Calculated properties

Q: What does r²SCAN give for an O atom (bonded to 2 In and 1 Ga; 3.02 Å from the defect) at an O vacancy (charge +2; the missing O was bonded to 4 In; nearest metals In at 2.3 Å, In at 2.4 Å, In at 2.6 Å, In at 2.7 Å and Ga at 3.3 Å) in amorphous indium gallium zinc oxide with an atomic ratio of In:Ga:Zn = 3:2:1 (remark: not checked against measurements; a learned potential made the glass; the structure isn't a minimum in HSE06; without the cell's charged background, about 0.2 eV higher per unit of positive charge; with the core hole its sign may differ)?
A: The O 1s binding energy shift without final-state effects, relative to the O average in the defect-free film is -0.01 eV and the O 1s binding energy shift in the initial-state approximation, relative to the same atom without the defect is 0.24 eV.

Task: estimate the r²SCAN result for an O atom (neighbours Zn at 1.90 Å (which has 4 O), Zn at 1.94 Å (4 O), Zn at 2.06 Å (4 O), In at 2.28 Å (4 O); 3.19 Å from the defect) at an O vacancy with one H 4.7 Å away (charge 0; as H on metal; the missing O was bonded to 1 In and 2 Zn; the metals nearest to the vacant site are In at 1.6 Å, Zn at 2.2 Å, Zn at 2.4 Å, Zn at 3.1 Å and Ga at 3.4 Å) in amorphous indium gallium zinc oxide with an atomic ratio of In:Ga:Zn = 1:1:2 (remark: not checked against measurements; a learned potential made the glass; it may ionize in a larger cell; this form is never the stable one in HSE06).
Answer: contact hyperfine parameter for O-17 -61.5 MHz, smallest-magnitude principal value of the ¹⁷O hyperfine tensor -46.3 MHz, ¹⁷O HFC tensor principal value of intermediate magnitude -46.4 MHz and ¹⁷O hyperfine principal value (largest in magnitude) -91.9 MHz

Q: What does r2SCAN+rVV10 give for the reaction N-H* + TaCl5 → N-TaCl4* + HCl (first ligand exchange) on β-Si<sub>3</sub>N<sub>4</sub>(0001) with mixed NH<sub>2</sub> (6.0 per nm²) and NH (6.0 per nm²) termination (1.50 nm² simulation cell)?
A: The zero-point energy correction to the adsorption energy before reaction is 0.05 eV.

Q: What does transition-state theory on HSE06-D3(BJ)//r2SCAN+rVV10 with a ωB97M-V cluster correction give for the etch step (*O)3SiF + PF5(g) → (*O)2SiF2 + *OPF4 (PF5 breaking the Si-O back bond) on amorphous SiO2 with 4.1 OH per nm² (at the Si that starts bonded to F at 1.58, O at 1.60, O at 1.61 and O at 1.63 Å, whose 1.60 Å bond breaks, 1.45 nm² cell) (remark: r2SCAN+rVV10 missed its lab check on barriers; one patch of a glass that a learned potential made; one site of one small amorphous model; the reference surface relaxed to a lower form; the surface is metastable, as it has a lower form)?
A: The log10 of the forward rate per vacant site (s⁻¹) from the gas at a reactant partial pressure of 1 Torr and 25 °C is -15.3, the log10 of the forward rate per vacant site (s⁻¹) from the gas at a reactant partial pressure of 1 Torr and 250 °C is -8.9, the log10 of the forward rate per vacant site (s⁻¹) from the gas at a reactant partial pressure of 1 Torr and 600 °C is -5.3, the log10 of the elementary-step rate constant in s⁻¹ from the adsorbed state at T = 25 °C is -11.1, the log10 of the elementary-step rate constant in s⁻¹ from the adsorbed state at T = 250 °C is -1.9 and the log10 of the elementary-step rate constant in s⁻¹ from the adsorbed state at T = 600 °C is 3.0.

Q: What does TASK on r2SCAN+rVV10 geometries give for a shorted capacitor of tetragonal (P4mm) BaTiO3 (001) between Pt(001) electrodes (17 cation planes thick, ending in TiO2, fcc Pt strained to fit the film, abrupt single-domain model, with Al in place of all the outermost cations at its top interface, polarized toward the top interface) (remark: not checked against measurements; carriers spilled into the film in r2SCAN+rVV10, so barriers and fields reflect a pinned band edge, not the interface)?
A: The internal electric field along the film normal (positive along the polarization) is -2.2 MV/cm.

Task: estimate the r2SCAN on r2SCAN+rVV10 geometries result for the reaction Ge-Se + H2S → Ge-SH + H-Se of one molecule with one Ge-Se bond in amorphous GeSe2 (at one 2.36 Å bond picked as typical, with the attacked Ge bonded to 4 Se, and the leaving Se to 2 Ge at an angle of 102° to the bond) (remark: the same calculation in r2SCAN+rVV10 missed its lab check on reaction energies; a learned potential made the glass).
Answer: energy of reaction from the separated gas molecule and glass, negative when energetically favored 0.92 eV

Task: estimate the RPBE-D3//r2SCAN+rVV10 result for CO<sub>2</sub> adsorbate on bixbyite In<sub>2</sub>O<sub>3</sub>(111) bearing 3.4 bridging F per nm² from fluorination (adsorbed without dissociation, 0.56/nm²) (remark: not checked against measurements; a bond of the surface opens).
Answer: adsorption energy, defined as E(adsorbate/surface) − E(surface) − E(free adsorbate) 0.22 eV

Task: estimate the GGA-PBEsol result for the polar Pca2₁ phase of Hf<sub>0.5</sub>Zr<sub>0.5</sub>O<sub>2</sub> with 6.25 cat.% Sr and compensating vacancies on 3.12% of O sites (film orientation (111), biaxial strain 0%, one Hf<sub>15</sub>Zr<sub>15</sub>Sr<sub>2</sub>O<sub>62</sub> SQS, switching path: uniform, polar ↔ spacer layer swap) (remark: the same calculation in r2SCAN+rVV10 missed its lab check; real films switch at far lower fields).
Answer: intrinsic switching field from the maximum slope of the energy path, forward 5.9 MV/cm and intrinsic coercive field for backward switching, from the steepest slope of the energy path 2.1 MV/cm

Task: estimate the LAK on r2SCAN geometries result for an O atom (bonded to 3 Ga; 2.72 Å from the defect) at interstitial H (charge +1; as a hydroxyl; nearest metals Ga at 2.4 Å, Ga at 2.5 Å, Ga at 2.8 Å, Ga at 3.0 Å and Ga at 3.1 Å) in Ga<sub>2</sub>O<sub>3</sub> in the amorphous phase (remark: such values missed their lab check; a learned potential made the glass; includes a lasting rearrangement of the glass).
Answer: NQCC C_Q for ¹⁷O 4.87 MHz

Task: estimate the harmonic transition-state theory on r2SCAN+rVV10//rev-vdW-DF2 result for the elementary step (CH<sub>3</sub>)<sub>3</sub>CNH<sub>2</sub>(ad) → CH<sub>3</sub>C(CH<sub>2</sub>)(CH<sub>3</sub>)NH<sub>2</sub>(ad) + H(ad) on acac-modified Rh(111) (ligand density 1.9 nm⁻²) (1.57 nm² cell, acac: acetylacetonate) (remark: the same calculation in rev-vdW-DF2 missed its lab check on clean surfaces' barriers; the slab's lower magnetic state isn't used; may be too fast, as any rise to the separated fragments isn't counted).
Answer: log10 k<sub>f</sub>(200 °C) in s⁻¹ 7.3, log10 k<sub>f</sub>(300 °C) in s⁻¹ 8.2 and log10 k<sub>f</sub>(400 °C) in s⁻¹ 8.9

Q: What does r2SCAN molecular dynamics give for the recoil ejection of Ga from the surface of GaN(0001) with three F for every four top Ga atoms (Ga given 15.05 eV along the outward surface normal, 3 Ga-N and 2 Ga-F bonds to the rest of the surface, Δz = 1.78 Å below the highest atom, 1.05 nm² cell, 0 K, single run)?
A: The instantaneous E<sub>k</sub> of Ga in the surface-normal direction at 8.36 fs is 13.79 eV, the instantaneous E<sub>k</sub> of Ga in the surface-normal direction at 17.52 fs is 10.80 eV, the instantaneous E<sub>k</sub> of Ga in the surface-normal direction at 26.14 fs is 8.79 eV, the instantaneous E<sub>k</sub> of Ga in the surface-normal direction at 37.35 fs is 7.84 eV, the instantaneous E<sub>k</sub> of Ga in the surface-normal direction at 49.13 fs is 7.28 eV and the instantaneous E<sub>k</sub> of Ga in the surface-normal direction at 59.23 fs is 6.93 eV.

Q: What does r²SCAN give for a substitutional fluorine impurity (F_O) in amorphous In-Ga-Zn-O of composition In:Ga:Zn = 1:3:6 (O site, first-shell Zn at 1.93, 1.98, 2.00 and 2.11 Å in the undefected cell) (remark: a learned potential made the glass; not checked against measurements; one site in one model)?
A: The Fermi level, counted upwards from the conduction band minimum, at which the ion takes two electrons and parts into a neutral O vacancy and a distant ion (charge +1) is 0.66 eV.